Compound & Space group & Functional & Remark & Result \\
\hline
U(P2S6)2 & I41/a, no. 88 & r2SCAN+rVV10 & - & local magnetic moment on U 1.88 μ_B \\
Ag$_2$BaBr$_4$ & I$\bar{4}$2d, No. 122 & r2SCAN+rVV10 & - & electric field gradient (EFG) V$_{zz}$ at silver nuclei 7.81 ×10²¹ V/m²; EFG asymmetry parameter η at the Ag site 0.35; electric field gradient (EFG) V$_{zz}$ at barium nuclei 5.25 ×10²¹ V/m²; EFG asymmetry parameter η at the Ba site 0.00; absolute value of the nuclear quadrupole coupling constant of barium 30.0 MHz; highest ν$_{NQR}$(Ba) 15.0 MHz \\
LaY2Mg3Pt3 & Amm2 & r²SCAN & - & reflectance trough wavelength 390 nm; reflectance at the dip 37 % \\
Sr$_5$As$_3$H & P6$_3$/mcm, No. 193 & r2SCAN+rVV10 & - & band-gap shift per unit pressure -32.9 meV/GPa; theoretical change in band gap per unit volumetric strain 1.36 eV; theoretical dE_g^dir/d ln V 1.20 eV; bulk modulus −V(∂P/∂V) 41.4 GPa \\
TbNiAl4 & Cmcm, no. 63 & r²SCAN & - & interband ε$_2$ at 0.5 eV 55; interband ε$_2$ at 0.75 eV 46; interband ε$_2$ at 1 eV 33; interband ε$_2$ at 1.25 eV 31; interband ε$_2$ at 1.5 eV 30; interband ε$_2$ at 2 eV 23 \\
Ho$_2$Cs$_3$Br$_9$ & R$\bar{3}$c, No. 167 & r2SCAN+rVV10 & - & mean Bader charge on cesium atoms 0.87 e; mean Bader charge on holmium atoms 2.00 e; mean Bader charge on bromine atoms -0.73 e \\
MgAgPO$_4$ & P$\bar{1}$, No. 2 & r²SCAN & - & hole effective mass at 15° from [10$\bar{1}$] 2.6 m_0; hole effective mass at 14° from [1$\bar{1}$1] 3.3 m_0; hole mass m$_h$ at 13° off the b-axis 6.5 m_0 \\
ZrBa$_2$O$_3$ & Immm, No. 71 & r²SCAN & metallic, and in good metals electrons carry most of the heat & K/G 1.88; longitudinal sound velocity 4.88 km/s; shear wave velocity 2.72 km/s; average sound velocity 3.03 km/s; Debye temperature T$_D$ 337 K; minimum lattice thermal conductivity 0.80 W m⁻¹ K⁻¹ \\